Calculated properties

Calculations on SrLaAgS3 (strontium lanthanum silver sulfide) (space group C2/m, no. 12) with r2SCAN+rVV10 yield a nearest-neighbour bond length d(Ag–S) of 2.55 Å, a nearest-neighbour bond length d(La–S) of 2.84 Å and a nearest-neighbour bond length d(Sr–S) of 3.03 Å.

With DFT (r2SCAN), we obtain for Ca2IrPdN (calcium iridium palladium nitride) (space group P4/mmm, no. 123) a nearest-neighbour bond length d(Ir–N) of 1.86 Å, a nearest-neighbour bond length d(Ca–N) of 2.50 Å and a nearest-neighbour bond length d(Ca–Pd) of 3.12 Å.

Calculations on C6H16In2N2Se5 (space group C2/c, no. 15) with r2SCAN+rVV10 yield a nearest-neighbour bond length d(N–H) of 1.03 Å, a nearest-neighbour bond length d(H–C) of 1.09 Å, a NN Se–Se separation of 2.40 Å, a nearest-neighbour bond length d(H–Se) of 2.41 Å and a nearest-neighbour bond length d(In–Se) of 2.58 Å.

With DFT (r2SCAN), we obtain for Ca2InSbN (space group P4/mmm, no. 123) a nearest-neighbour bond length d(In–N) of 2.31 Å, a nearest-neighbour bond length d(Ca–N) of 2.45 Å and a nearest-neighbour bond length d(Ca–Sb) of 3.37 Å.

With r2SCAN+rVV10, we obtain for Tl2OsCl6 (space group I4/mmm) a nearest-neighbour bond length d(Os–Cl) of 2.30 Å and a nearest-neighbour bond length d(Tl–Cl) of 3.39 Å.

With r2SCAN+rVV10, we obtain for Y3SbSe2 (space group Immm, no. 71) a nearest-neighbour bond length d(Y–Se) of 2.90 Å and a nearest-neighbour bond length d(Y–Sb) of 2.96 Å.

Calculations on Ca3Ni2Zn7 (space group R-3m) with DFT (r2SCAN) yield a nearest-neighbour bond length d(Ni–Zn) of 2.44 Å, a NN Zn–Zn separation of 2.65 Å, a nearest-neighbour bond length d(Ca–Ni) of 3.11 Å and a nearest-neighbour bond length d(Ca–Zn) of 3.16 Å.

Calculations on the Zr-Pt-Al compound Zr6Pt16Al7 (space group Fm-3m, no. 225) with DFT (r2SCAN) yield a nearest-neighbour bond length d(Pt–Al) of 2.52 Å and a nearest-neighbour bond length d(Zr–Pt) of 2.84 Å.